Relaxed structures from a DFT study of C substituting for Si at the coincidence interface of tetragonal MoSi2(110) with two sheets of graphene

They can include metastable forms and reference structures, such as a clean host or a free molecule. Learned potentials proposed many of the starting structures, and made any amorphous part.

A periodic cell (CMo27Si53), relaxed in r2SCAN+rVV10:
81
Lattice="9.5909 0 0 0 9.5909 0 4.7955 4.7955 11.7096" pbc="T T T"
Si 1.557 1.558 1.238
Si 4.798 1.598 1.228
Si 8.038 1.558 1.238
Si 1.597 4.799 1.228
Si 4.798 4.798 1.232
Si 7.998 4.799 1.228
Si 1.557 8.04 1.238
Si 4.798 7.999 1.228
Si 8.038 8.039 1.238
Si 9.594 3.198 2.549
Si 9.593 6.398 2.549
Si 3.198 9.594 2.549
Si 6.398 9.594 2.549
Si 3.187 3.188 2.555
Si 6.409 3.188 2.555
Si 3.188 6.409 2.555
Si 6.408 6.409 2.555
C 9.594 9.593 3.102
Mo 4.798 1.6 3.845
Mo 1.6 4.798 3.845
Mo 4.798 4.798 3.839
Mo 7.996 4.799 3.845
Mo 4.798 7.997 3.845
Mo 8.033 8.033 3.832
Mo 11.155 8.033 3.832
Mo 8.032 11.155 3.832
Mo 11.154 11.155 3.832
Si 3.195 3.197 5.129
Si 6.4 3.197 5.129
Si 9.593 3.202 5.13
Si 3.196 6.401 5.129
Si 6.399 6.4 5.129
Si 9.593 6.396 5.13
Si 3.201 9.594 5.13
Si 6.394 9.594 5.13
Si 9.593 9.594 5.186
Si 4.798 4.798 6.457
Si 7.994 4.798 6.46
Si 11.194 4.798 6.46
Si 4.798 7.994 6.46
Si 7.993 7.993 6.46
Si 11.194 7.993 6.46
Si 4.798 11.194 6.46
Si 7.993 11.194 6.46
Si 11.194 11.194 6.46
Mo 3.197 3.198 7.74
Mo 6.398 3.198 7.74
Mo 9.593 3.197 7.744
Mo 3.198 6.399 7.74
Mo 6.398 6.399 7.74
Mo 9.593 6.4 7.744
Mo 3.197 9.594 7.744
Mo 6.399 9.594 7.744
Mo 9.593 9.594 7.763
Si 4.797 4.798 9.038
Si 7.993 4.799 9.033
Si 11.194 4.799 9.033
Si 4.798 7.994 9.033
Si 7.994 7.995 9.039
Si 11.192 7.995 9.039
Si 4.798 11.195 9.033
Si 7.995 11.193 9.039
Si 11.192 11.193 9.039
Si 6.396 6.396 10.362
Si 9.594 6.397 10.365
Si 12.791 6.396 10.362
Si 6.397 9.594 10.365
Si 9.593 9.593 10.38
Si 12.791 9.594 10.365
Si 6.396 12.791 10.362
Si 9.594 12.791 10.365
Si 12.791 12.791 10.362
Mo 4.798 4.798 11.589
Mo 7.993 4.799 11.648
Mo 11.194 4.799 11.648
Mo 4.798 7.994 11.648
Mo 4.798 11.194 11.648
Mo 7.989 7.989 11.657
Mo 11.198 7.989 11.657
Mo 7.989 11.198 11.657
Mo 11.198 11.198 11.657

A periodic cell (CMo27Si53), relaxed in r2SCAN+rVV10:
81
Lattice="9.5909 0 0 0 9.5909 0 4.7955 4.7955 11.7096" pbc="T T T"
Si 1.547 1.597 1.218
Si 4.8 1.626 1.191
Si 8.054 1.598 1.218
Si 1.617 4.798 1.182
Si 4.8 4.819 1.188
Si 7.984 4.798 1.182
Si 4.8 8.042 1.197
Si 1.778 8.086 1.176
Si 7.823 8.085 1.176
C 9.596 8.059 1.893
Si 3.21 3.22 2.512
Si 6.391 3.22 2.513
Si 9.596 3.152 2.525
Si 3.211 6.415 2.524
Si 6.39 6.415 2.524
Si 3.17 9.659 2.541
Si 6.432 9.659 2.541
Si 9.596 6.219 2.55
Mo 4.801 1.621 3.801
Mo 1.643 1.673 3.832
Mo 7.959 1.672 3.832
Mo 1.605 4.825 3.798
Mo 4.801 4.825 3.805
Mo 7.997 4.824 3.798
Mo 1.59 8.017 3.78
Mo 4.8 8.027 3.804
Mo 8.011 8.015 3.78
Si 9.596 9.671 4.974
Si 3.198 3.203 5.092
Si 6.403 3.203 5.092
Si 9.596 3.212 5.094
Si 3.18 6.439 5.081
Si 6.42 6.439 5.081
Si 9.596 6.412 5.104
Si 3.183 9.619 5.09
Si 6.418 9.619 5.09
Si 4.801 4.83 6.414
Si 7.989 4.82 6.419
Si 11.203 4.82 6.419
Si 4.801 8.025 6.415
Si 8.003 8.04 6.403
Si 11.19 8.04 6.403
Si 4.801 11.217 6.419
Si 8.004 11.215 6.411
Si 11.189 11.215 6.411
Mo 3.207 3.228 7.716
Mo 6.394 3.228 7.716
Mo 9.596 3.233 7.717
Mo 3.201 6.425 7.703
Mo 6.4 6.425 7.702
Mo 9.596 6.431 7.695
Mo 3.203 9.622 7.712
Mo 6.398 9.622 7.712
Mo 9.596 9.623 7.69
Si 4.8 4.83 9.001
Si 7.997 4.833 8.987
Si 11.194 4.833 8.987
Si 4.8 8.021 8.993
Si 7.99 8.024 8.986
Si 11.201 8.024 8.986
Si 4.801 11.214 8.996
Si 8.001 11.217 8.986
Si 11.19 11.217 8.986
Si 6.386 6.421 10.33
Si 9.596 6.445 10.31
Si 12.806 6.421 10.33
Si 6.395 9.63 10.326
Si 9.596 9.605 10.314
Si 12.797 9.63 10.326
Si 6.413 12.815 10.311
Si 9.596 12.822 10.318
Si 12.78 12.815 10.311
Mo 4.801 4.783 11.603
Mo 8.006 4.831 11.602
Mo 11.186 4.831 11.602
Mo 4.801 8.036 11.603
Mo 7.996 8.019 11.607
Mo 11.196 8.019 11.607
Mo 4.8 11.243 11.647
Mo 8 11.221 11.615
Mo 11.192 11.221 11.615

A periodic cell (C53Mo24Si47), relaxed in r2SCAN+rVV10 with the first 38 atoms held:
124
Lattice="9.0194 0 0 4.4882 7.8234 0 0.1431 -0.2157 21.3268" pbc="T T T"
C 0.229 -0.022 15.705
C 7.858 0.377 15.692
C 2.656 0.578 15.69
C 1.267 0.98 15.689
C 5.082 1.182 15.696
C 3.694 1.58 15.695
C 7.508 1.781 15.691
C 6.119 2.185 15.692
C 9.935 2.381 15.688
C 8.547 2.784 15.687
C 3.344 2.985 15.715
C 10.973 3.387 15.701
C 5.771 3.59 15.687
C 4.384 3.991 15.701
C 8.198 4.189 15.678
C 6.811 4.592 15.677
C 10.623 4.79 15.678
C 9.237 5.19 15.684
C 4.03 5.392 15.701
C 11.661 5.792 15.689
C 6.461 5.994 15.694
C 5.07 6.396 15.718
C 8.884 6.595 15.711
C 7.495 6.999 15.694
C 11.312 7.197 15.695
C 9.923 7.601 15.713
Si 2.821 0.325 19.046
Si 11.767 5.507 19.044
Si 7.336 0.313 19.058
Si 5.017 1.593 19.059
Si 9.534 1.587 19.059
Mo 2.789 2.919 19.106
Mo 7.305 2.905 19.115
Si 5.071 4.234 19.056
Si 9.578 4.234 19.067
Si 7.263 5.503 19.064
Mo 5.035 6.819 19.105
Mo 9.533 6.828 19.109
Si 2.661 0.523 2.232
Si 7.171 0.523 2.238
Si 4.9 1.819 2.233
Si 9.406 1.817 2.236
Mo 2.646 3.126 2.231
Mo 7.157 3.126 2.229
Si 4.903 4.434 2.229
Si 9.415 4.435 2.233
Si 7.144 5.731 2.232
Si 11.653 5.732 2.234
Mo 4.891 7.039 2.229
Mo 9.402 7.04 2.234
Mo 3.782 1.169 4.493
Mo 8.288 1.17 4.498
Si 1.527 2.477 4.491
Si 6.039 2.475 4.493
Si 3.766 3.774 4.485
Si 8.278 3.772 4.487
Mo 6.02 5.079 4.475
Mo 10.534 5.084 4.494
Si 3.77 6.392 4.493
Si 8.281 6.388 4.497
Si 6.009 7.688 4.486
Si 10.526 7.689 4.51
Mo 2.649 3.126 6.735
Mo 7.162 3.14 6.717
Si 4.895 4.429 6.75
Si 7.117 5.715 6.731
Mo 4.906 7.036 6.716
Si 2.659 0.523 6.759
Si 7.194 0.534 6.841
Si 4.919 1.811 6.774
Si 9.414 1.821 6.778
Si 9.415 4.429 6.764
Si 11.658 5.748 6.779
Mo 9.394 7.029 6.754
Mo 3.879 1.042 8.902
Mo 5.948 5.048 8.911
Mo 10.479 5.214 8.912
Mo 8.375 1.223 8.965
Si 1.573 2.505 9.012
Si 6.096 2.463 9.001
Si 3.702 3.732 8.999
Si 8.235 3.751 9.01
Si 8.057 6.245 8.985
Si 12.797 6.455 9.013
C 9.657 7.181 8.979
Si 5.974 7.665 8.992
C 0.216 -0.063 12.346
C 4.031 0.139 12.336
C 2.642 0.542 12.347
C 6.458 0.738 12.34
C 5.07 1.142 12.341
C 8.886 1.343 12.323
C 7.495 1.744 12.333
C 9.926 2.348 12.343
C 9.572 3.75 12.341
C 2.983 4.352 12.348
C 10.612 4.753 12.324
C 5.407 4.954 12.335
C 7.834 5.556 12.348
C 6.446 5.959 12.343
C 10.259 6.16 12.328
C 8.87 6.558 12.341
C 11.297 7.162 12.343
C 2.293 1.948 12.355
C 4.721 2.546 12.358
C 3.333 2.949 12.363
C 7.146 3.148 12.359
C 5.76 3.548 12.353
C 8.184 4.15 12.353
C 4.018 5.356 12.35
C 12.686 6.759 12.351
C 6.093 7.362 12.352
Mo 3.921 0.958 21.314
Mo 8.432 0.953 21.315
Si 1.679 2.269 21.277
Si 6.19 2.267 21.278
Si 3.899 3.555 21.276
Si 8.41 3.553 21.28
Mo 6.166 4.867 21.315
Mo 10.677 4.868 21.315
Si 3.923 6.18 21.274
Si 8.433 6.182 21.279
Si 6.144 7.466 21.275
Si 10.652 7.466 21.278

A periodic cell (C53Mo24Si47), relaxed in r2SCAN+rVV10 with the first 38 atoms held:
124
Lattice="9.0194 0 0 4.4882 7.8234 0 0.1431 -0.2157 21.3268" pbc="T T T"
C 0.229 -0.022 15.705
C 7.858 0.377 15.692
C 2.656 0.578 15.69
C 1.267 0.98 15.689
C 5.082 1.182 15.696
C 3.694 1.58 15.695
C 7.508 1.781 15.691
C 6.119 2.185 15.692
C 9.935 2.381 15.688
C 8.547 2.784 15.687
C 3.344 2.985 15.715
C 10.973 3.387 15.701
C 5.771 3.59 15.687
C 4.384 3.991 15.701
C 8.198 4.189 15.678
C 6.811 4.592 15.677
C 10.623 4.79 15.678
C 9.237 5.19 15.684
C 4.03 5.392 15.701
C 11.661 5.792 15.689
C 6.461 5.994 15.694
C 5.07 6.396 15.718
C 8.884 6.595 15.711
C 7.495 6.999 15.694
C 11.312 7.197 15.695
C 9.923 7.601 15.713
Si 2.821 0.325 19.046
Si 11.767 5.507 19.044
Si 7.336 0.313 19.058
Si 5.017 1.593 19.059
Si 9.534 1.587 19.059
Mo 2.789 2.919 19.106
Mo 7.305 2.905 19.115
Si 5.071 4.234 19.056
Si 9.578 4.234 19.067
Si 7.263 5.503 19.064
Mo 5.035 6.819 19.105
Mo 9.533 6.828 19.109
Si 2.661 0.521 2.232
Si 7.17 0.521 2.23
Si 4.899 1.818 2.231
Si 9.411 1.819 2.227
Mo 2.649 3.127 2.23
Mo 7.157 3.127 2.228
Si 4.907 4.435 2.235
Si 9.414 4.434 2.233
Si 7.144 5.73 2.238
Si 11.653 5.73 2.232
Mo 4.892 7.037 2.228
Mo 9.4 7.037 2.233
Mo 3.782 1.167 4.492
Mo 8.296 1.172 4.473
Si 1.53 2.477 4.484
Si 6.038 2.479 4.485
Si 3.77 3.774 4.49
Si 8.278 3.776 4.492
Mo 6.028 5.082 4.497
Mo 10.534 5.081 4.493
Si 3.775 6.387 4.485
Si 8.279 6.385 4.509
Si 6.014 7.683 4.491
Si 10.524 7.685 4.495
Si 7.2 0.536 6.728
Si 9.422 1.823 6.748
Mo 2.649 3.124 6.735
Mo 7.155 3.111 6.715
Mo 4.88 7.04 6.715
Si 2.662 0.5 6.773
Si 4.902 1.819 6.757
Si 4.904 4.431 6.776
Si 9.398 4.438 6.779
Si 7.123 5.716 6.835
Si 11.659 5.726 6.76
Mo 9.415 7.038 6.751
Mo 3.851 1.021 8.901
Mo 8.362 1.211 8.909
Mo 10.448 5.196 8.911
Si 6.272 -0.01 8.979
Si 1.602 2.512 9.004
Si 6.08 2.498 8.985
Si 3.727 3.749 9.004
Si 8.219 3.791 9.018
Mo 5.939 5.037 8.961
Si 3.815 6.412 9.001
C 9.156 6.885 8.983
Si 6.002 7.628 9.004
C 3.926 0.061 12.339
C 8.782 1.266 12.344
C 10.507 4.675 12.335
C 5.304 4.875 12.339
C 7.731 5.478 12.344
C 6.343 5.881 12.337
C 10.154 6.081 12.332
C 8.765 6.48 12.339
C 2.537 0.465 12.354
C 6.354 0.662 12.358
C 4.966 1.065 12.352
C 7.392 1.668 12.357
C 2.189 1.87 12.367
C 9.821 2.271 12.358
C 4.616 2.469 12.37
C 3.229 2.872 12.373
C 7.043 3.07 12.374
C 5.656 3.47 12.364
C 9.467 3.672 12.355
C 8.08 4.073 12.361
C 2.878 4.275 12.357
C 3.914 5.279 12.357
C 12.583 6.681 12.36
C 11.194 7.084 12.352
C 5.989 7.285 12.356
C 4.602 7.684 12.358
Mo 3.921 0.957 21.313
Mo 8.433 0.953 21.314
Si 1.681 2.269 21.275
Si 6.19 2.267 21.278
Si 3.901 3.555 21.276
Si 8.41 3.554 21.279
Mo 6.167 4.867 21.316
Mo 10.677 4.867 21.314
Si 3.924 6.179 21.274
Si 8.432 6.181 21.279
Si 6.145 7.465 21.274
Si 10.652 7.465 21.277

A periodic cell (C53Mo24Si47), relaxed in r2SCAN+rVV10 with the first 38 atoms held:
124
Lattice="9.0194 0 0 4.4882 7.8234 0 0.1431 -0.2157 21.3268" pbc="T T T"
C 0.229 -0.022 15.705
C 7.858 0.377 15.692
C 2.656 0.578 15.69
C 1.267 0.98 15.689
C 5.082 1.182 15.696
C 3.694 1.58 15.695
C 7.508 1.781 15.691
C 6.119 2.185 15.692
C 9.935 2.381 15.688
C 8.547 2.784 15.687
C 3.344 2.985 15.715
C 10.973 3.387 15.701
C 5.771 3.59 15.687
C 4.384 3.991 15.701
C 8.198 4.189 15.678
C 6.811 4.592 15.677
C 10.623 4.79 15.678
C 9.237 5.19 15.684
C 4.03 5.392 15.701
C 11.661 5.792 15.689
C 6.461 5.994 15.694
C 5.07 6.396 15.718
C 8.884 6.595 15.711
C 7.495 6.999 15.694
C 11.312 7.197 15.695
C 9.923 7.601 15.713
Si 2.821 0.325 19.046
Si 11.767 5.507 19.044
Si 7.336 0.313 19.058
Si 5.017 1.593 19.059
Si 9.534 1.587 19.059
Mo 2.789 2.919 19.106
Mo 7.305 2.905 19.115
Si 5.071 4.234 19.056
Si 9.578 4.234 19.067
Si 7.263 5.503 19.064
Mo 5.035 6.819 19.105
Mo 9.533 6.828 19.109
Si 2.662 0.524 2.237
Si 7.173 0.523 2.232
Si 4.898 1.819 2.233
Si 9.412 1.819 2.232
Mo 2.649 3.127 2.228
Mo 7.157 3.127 2.231
Si 4.907 4.436 2.233
Si 9.415 4.435 2.228
Si 7.145 5.733 2.233
Si 11.655 5.732 2.23
Mo 4.894 7.04 2.234
Mo 9.402 7.04 2.228
Mo 3.78 1.17 4.496
Mo 8.294 1.171 4.493
Si 1.531 2.476 4.491
Si 6.039 2.478 4.49
Si 3.77 3.774 4.484
Si 8.278 3.775 4.485
Mo 6.027 5.085 4.494
Mo 10.532 5.081 4.474
Si 3.773 6.39 4.496
Si 8.282 6.393 4.492
Si 6.017 7.691 4.508
Si 10.522 7.689 4.484
Mo 2.655 3.141 6.713
Mo 7.162 3.128 6.736
Si 9.409 4.429 6.749
Si 11.632 5.717 6.732
Mo 9.419 7.034 6.714
Si 2.687 0.535 6.832
Si 7.172 0.526 6.76
Si 4.906 1.821 6.773
Si 9.431 1.814 6.776
Si 4.909 4.433 6.76
Si 7.149 5.75 6.777
Mo 4.886 7.036 6.755
Mo 8.386 1.058 8.911
Mo 10.473 5.042 8.91
Mo 5.963 5.223 8.911
Mo 3.867 1.212 8.952
Si 1.592 2.466 9.006
Si 6.082 2.498 9.002
Si 8.212 3.742 9.01
Si 3.734 3.751 8.985
Si 12.561 6.261 8.995
Si 8.3 6.442 9.004
C 5.145 7.189 8.982
Si 10.485 7.665 8.992
C 0.114 -0.122 12.333
C 2.537 0.482 12.346
C 8.782 1.284 12.327
C 7.391 1.684 12.348
C 9.821 2.288 12.349
C 10.507 4.694 12.34
C 5.303 4.893 12.333
C 6.342 5.899 12.325
C 10.154 6.099 12.35
C 12.582 6.699 12.345
C 5.989 7.303 12.334
C 3.925 0.079 12.353
C 6.354 0.68 12.36
C 4.965 1.083 12.36
C 2.188 1.888 12.36
C 4.615 2.487 12.369
C 3.227 2.89 12.374
C 7.041 3.088 12.366
C 5.655 3.488 12.363
C 9.467 3.689 12.352
C 8.08 4.09 12.359
C 2.877 4.292 12.359
C 3.914 5.296 12.351
C 7.731 5.496 12.35
C 8.765 6.498 12.36
C 11.193 7.102 12.358
Mo 3.921 0.958 21.313
Mo 8.434 0.954 21.315
Si 1.681 2.269 21.276
Si 6.19 2.267 21.278
Si 3.901 3.556 21.276
Si 8.41 3.554 21.279
Mo 6.167 4.867 21.316
Mo 10.678 4.868 21.314
Si 3.925 6.181 21.275
Si 8.432 6.182 21.278
Si 6.145 7.466 21.276
Si 10.653 7.466 21.276

A periodic cell (C53Mo24Si47), relaxed in r2SCAN+rVV10 with the first 38 atoms held:
124
Lattice="9.0194 0 0 4.4882 7.8234 0 0.1431 -0.2157 21.3268" pbc="T T T"
C 0.229 -0.022 15.705
C 7.858 0.377 15.692
C 2.656 0.578 15.69
C 1.267 0.98 15.689
C 5.082 1.182 15.696
C 3.694 1.58 15.695
C 7.508 1.781 15.691
C 6.119 2.185 15.692
C 9.935 2.381 15.688
C 8.547 2.784 15.687
C 3.344 2.985 15.715
C 10.973 3.387 15.701
C 5.771 3.59 15.687
C 4.384 3.991 15.701
C 8.198 4.189 15.678
C 6.811 4.592 15.677
C 10.623 4.79 15.678
C 9.237 5.19 15.684
C 4.03 5.392 15.701
C 11.661 5.792 15.689
C 6.461 5.994 15.694
C 5.07 6.396 15.718
C 8.884 6.595 15.711
C 7.495 6.999 15.694
C 11.312 7.197 15.695
C 9.923 7.601 15.713
Si 2.821 0.325 19.046
Si 11.767 5.507 19.044
Si 7.336 0.313 19.058
Si 5.017 1.593 19.059
Si 9.534 1.587 19.059
Mo 2.789 2.919 19.106
Mo 7.305 2.905 19.115
Si 5.071 4.234 19.056
Si 9.578 4.234 19.067
Si 7.263 5.503 19.064
Mo 5.035 6.819 19.105
Mo 9.533 6.828 19.109
Si 2.658 0.524 2.234
Si 7.164 0.522 2.232
Si 4.894 1.819 2.237
Si 9.403 1.818 2.232
Mo 2.643 3.126 2.228
Mo 7.151 3.125 2.234
Si 4.9 4.432 2.233
Si 9.409 4.434 2.231
Si 7.138 5.73 2.233
Si 11.649 5.731 2.228
Mo 4.887 7.038 2.23
Mo 9.395 7.039 2.228
Mo 3.776 1.171 4.496
Mo 8.281 1.171 4.493
Si 1.522 2.476 4.484
Si 6.026 2.475 4.508
Si 3.762 3.772 4.491
Si 8.271 3.775 4.497
Mo 6.018 5.08 4.494
Mo 10.532 5.084 4.474
Si 3.766 6.389 4.484
Si 8.274 6.39 4.485
Si 6.005 7.686 4.49
Si 10.513 7.688 4.491
Mo 2.626 3.128 6.712
Si 9.432 4.447 6.732
Si 11.656 5.734 6.749
Mo 4.882 7.037 6.735
Mo 9.39 7.022 6.714
Si 2.65 0.518 6.773
Si 7.145 0.529 6.774
Si 4.87 1.804 6.835
Si 9.403 1.816 6.758
Mo 7.158 3.132 6.755
Si 4.893 4.415 6.776
Si 7.134 5.732 6.762
Mo 8.19 1.297 8.907
Mo 6.065 4.948 8.911
Mo 10.597 5.115 8.91
Mo 3.691 1.115 8.953
Si 1.559 2.498 8.987
C 6.894 2.979 8.981
Si 3.747 3.709 9.003
Si 8.493 3.916 8.995
Si 3.825 6.432 9.008
Si 8.312 6.409 8.994
Si 5.961 7.659 9.007
Si 10.458 7.698 8.999
C 9.075 1.333 12.337
C 7.684 1.735 12.333
C 7.334 3.139 12.344
C 5.948 3.538 12.34
C 9.761 3.74 12.347
C 8.371 4.141 12.347
C 10.8 4.744 12.337
C 5.595 4.944 12.324
C 4.206 5.346 12.35
C 6.634 5.949 12.337
C 10.447 6.15 12.349
C 0.405 -0.072 12.356
C 4.221 0.131 12.356
C 2.831 0.533 12.35
C 6.647 0.73 12.352
C 5.259 1.134 12.357
C 2.482 1.939 12.358
C 10.113 2.339 12.352
C 4.91 2.537 12.357
C 3.522 2.94 12.364
C 3.171 4.343 12.353
C 8.022 5.548 12.352
C 9.058 6.55 12.363
C 12.874 6.75 12.359
C 11.486 7.152 12.362
C 6.281 7.353 12.352
Mo 3.918 0.958 21.313
Mo 8.43 0.953 21.315
Si 1.677 2.269 21.276
Si 6.187 2.267 21.279
Si 3.898 3.555 21.276
Si 8.406 3.553 21.28
Mo 6.164 4.867 21.316
Mo 10.674 4.867 21.314
Si 3.921 6.179 21.273
Si 8.429 6.182 21.278
Si 6.142 7.466 21.275
Si 10.65 7.466 21.276

A periodic cell (C53Mo24Si47), relaxed in r2SCAN+rVV10 with the first 38 atoms held:
124
Lattice="9.0194 0 0 4.4882 7.8234 0 0.1431 -0.2157 21.3268" pbc="T T T"
C 0.229 -0.022 15.705
C 7.858 0.377 15.692
C 2.656 0.578 15.69
C 1.267 0.98 15.689
C 5.082 1.182 15.696
C 3.694 1.58 15.695
C 7.508 1.781 15.691
C 6.119 2.185 15.692
C 9.935 2.381 15.688
C 8.547 2.784 15.687
C 3.344 2.985 15.715
C 10.973 3.387 15.701
C 5.771 3.59 15.687
C 4.384 3.991 15.701
C 8.198 4.189 15.678
C 6.811 4.592 15.677
C 10.623 4.79 15.678
C 9.237 5.19 15.684
C 4.03 5.392 15.701
C 11.661 5.792 15.689
C 6.461 5.994 15.694
C 5.07 6.396 15.718
C 8.884 6.595 15.711
C 7.495 6.999 15.694
C 11.312 7.197 15.695
C 9.923 7.601 15.713
Si 2.821 0.325 19.046
Si 11.767 5.507 19.044
Si 7.336 0.313 19.058
Si 5.017 1.593 19.059
Si 9.534 1.587 19.059
Mo 2.789 2.919 19.106
Mo 7.305 2.905 19.115
Si 5.071 4.234 19.056
Si 9.578 4.234 19.067
Si 7.263 5.503 19.064
Mo 5.035 6.819 19.105
Mo 9.533 6.828 19.109
Si 2.662 0.524 2.228
Si 7.174 0.524 2.232
Si 4.902 1.821 2.23
Si 9.412 1.821 2.233
Mo 2.649 3.129 2.228
Mo 7.161 3.128 2.234
Si 4.908 4.436 2.232
Si 9.417 4.436 2.238
Si 7.147 5.731 2.233
Si 11.654 5.731 2.234
Mo 4.893 7.039 2.23
Mo 9.404 7.039 2.227
Mo 3.78 1.17 4.473
Mo 8.294 1.174 4.494
Si 1.53 2.482 4.491
Si 6.041 2.478 4.497
Si 3.77 3.778 4.484
Si 8.285 3.779 4.508
Mo 6.03 5.082 4.493
Mo 10.536 5.083 4.496
Si 3.776 6.39 4.49
Si 8.287 6.389 4.491
Si 6.014 7.687 4.484
Si 10.526 7.687 4.484
Si 2.656 0.519 6.749
Si 4.88 1.806 6.733
Mo 2.667 3.125 6.712
Mo 4.899 7.04 6.736
Mo 9.41 7.055 6.713
Si 7.178 0.522 6.761
Si 9.419 1.838 6.776
Mo 7.154 3.122 6.756
Si 4.909 4.437 6.759
Si 9.442 4.449 6.833
Si 7.167 5.724 6.774
Si 11.662 5.735 6.773
Mo 3.717 1.138 8.91
Mo 8.246 1.305 8.911
Mo 6.122 4.958 8.909
Si 5.818 2.339 8.997
Si 10.566 2.541 9.002
C 7.418 3.275 8.982
Si 3.733 3.756 8.987
Mo 10.62 5.136 8.951
Si 3.819 6.415 9.006
Si 8.342 6.379 8.999
Si 5.956 7.646 9.01
Si 10.489 7.667 8.992
C 3.904 0.202 12.35
C 7.717 0.403 12.337
C 8.756 1.409 12.325
C 3.551 1.608 12.342
C 5.98 2.211 12.349
C 8.403 2.814 12.342
C 7.017 3.213 12.345
C 6.667 4.617 12.333
C 5.276 5.018 12.338
C 6.329 0.805 12.353
C 1.126 1.006 12.352
C 2.161 2.009 12.357
C 4.59 2.612 12.352
C 10.829 3.412 12.366
C 9.441 3.816 12.357
C 4.238 4.013 12.355
C 2.849 4.413 12.361
C 9.093 5.219 12.358
C 7.704 5.622 12.352
C 11.52 5.819 12.356
C 10.131 6.222 12.361
C 4.926 6.423 12.359
C 12.559 6.822 12.356
C 7.353 7.023 12.362
C 5.965 7.426 12.36
C 9.781 7.626 12.364
Mo 3.922 0.958 21.312
Mo 8.434 0.954 21.315
Si 1.681 2.27 21.276
Si 6.192 2.268 21.278
Si 3.901 3.556 21.276
Si 8.411 3.554 21.281
Mo 6.168 4.868 21.316
Mo 10.678 4.868 21.314
Si 3.924 6.18 21.274
Si 8.433 6.182 21.278
Si 6.145 7.466 21.273
Si 10.654 7.466 21.276

A periodic cell (C53Mo24Si47), relaxed in r2SCAN+rVV10 with the first 38 atoms held:
124
Lattice="9.0194 0 0 4.4882 7.8234 0 0.1431 -0.2157 21.3268" pbc="T T T"
C 0.229 -0.022 15.705
C 7.858 0.377 15.692
C 2.656 0.578 15.69
C 1.267 0.98 15.689
C 5.082 1.182 15.696
C 3.694 1.58 15.695
C 7.508 1.781 15.691
C 6.119 2.185 15.692
C 9.935 2.381 15.688
C 8.547 2.784 15.687
C 3.344 2.985 15.715
C 10.973 3.387 15.701
C 5.771 3.59 15.687
C 4.384 3.991 15.701
C 8.198 4.189 15.678
C 6.811 4.592 15.677
C 10.623 4.79 15.678
C 9.237 5.19 15.684
C 4.03 5.392 15.701
C 11.661 5.792 15.689
C 6.461 5.994 15.694
C 5.07 6.396 15.718
C 8.884 6.595 15.711
C 7.495 6.999 15.694
C 11.312 7.197 15.695
C 9.923 7.601 15.713
Si 2.821 0.325 19.046
Si 11.767 5.507 19.044
Si 7.336 0.313 19.058
Si 5.017 1.593 19.059
Si 9.534 1.587 19.059
Mo 2.789 2.919 19.106
Mo 7.305 2.905 19.115
Si 5.071 4.234 19.056
Si 9.578 4.234 19.067
Si 7.263 5.503 19.064
Mo 5.035 6.819 19.105
Mo 9.533 6.828 19.109
Si 2.664 0.52 2.23
Si 7.175 0.518 2.233
Si 4.904 1.818 2.227
Si 9.412 1.816 2.232
Mo 2.651 3.125 2.228
Mo 7.162 3.125 2.23
Si 4.907 4.432 2.233
Si 9.421 4.433 2.235
Si 7.147 5.728 2.233
Si 11.657 5.728 2.238
Mo 4.894 7.035 2.234
Mo 9.405 7.036 2.228
Mo 3.791 1.169 4.473
Mo 8.297 1.165 4.493
Si 1.534 2.476 4.485
Si 6.045 2.474 4.484
Si 3.772 3.773 4.491
Si 8.285 3.772 4.49
Mo 6.029 5.079 4.494
Mo 10.543 5.079 4.496
Si 3.774 6.383 4.509
Si 8.29 6.384 4.485
Si 6.018 7.684 4.495
Si 10.53 7.68 4.492
Si 2.697 0.531 6.729
Si 4.92 1.818 6.745
Mo 2.652 3.107 6.714
Mo 7.166 3.12 6.734
Mo 9.398 7.033 6.714
Si 7.178 0.499 6.777
Si 9.419 1.817 6.762
Si 4.895 4.436 6.774
Si 9.42 4.425 6.778
Si 7.155 5.723 6.761
Si 11.64 5.712 6.838
Mo 4.909 7.04 6.755
Mo 8.363 1.032 8.912
Mo 3.869 1.196 8.902
Mo 5.935 5.197 8.908
Si 1.765 -0.006 8.984
Si 1.581 2.494 8.999
Si 6.115 2.507 8.994
Si 8.24 3.748 9.018
Si 3.721 3.782 8.998
Mo 10.465 5.024 8.963
Si 8.334 6.399 8.991
C 4.649 6.888 8.984
Si 10.529 7.616 9.004
C 8.681 1.28 12.321
C 7.289 1.681 12.345
C 9.721 2.285 12.344
C 9.367 3.686 12.342
C 2.778 4.29 12.342
C 10.407 4.69 12.322
C 5.202 4.891 12.328
C 3.814 5.295 12.34
C 7.631 5.492 12.346
C 6.242 5.895 12.328
C 10.056 6.097 12.335
C 12.483 6.695 12.342
C 11.094 7.098 12.347
C 5.889 7.3 12.341
C 13.52 7.697 12.333
C 3.826 0.076 12.355
C 2.438 0.48 12.356
C 6.254 0.677 12.355
C 4.865 1.079 12.356
C 2.088 1.886 12.363
C 4.514 2.485 12.363
C 3.128 2.887 12.368
C 6.94 3.085 12.362
C 5.555 3.486 12.356
C 7.979 4.087 12.352
C 8.666 6.496 12.352
Mo 3.923 0.956 21.312
Mo 8.435 0.952 21.315
Si 1.682 2.268 21.276
Si 6.192 2.266 21.277
Si 3.902 3.555 21.276
Si 8.412 3.553 21.28
Mo 6.168 4.866 21.316
Mo 10.679 4.867 21.314
Si 3.925 6.178 21.276
Si 8.434 6.18 21.278
Si 6.145 7.464 21.275
Si 10.655 7.464 21.276
